Simulation summary

1. gas-phase dissociative ionization e⁻ + GaCpMe → GaMe + Cp⁺ + 2 e⁻: PBE0-D3(BJ)//ωB97X-D3(BJ) (remark: not checked against measurements) thermochemical threshold E$_{th}$(0 K) 9.55 eV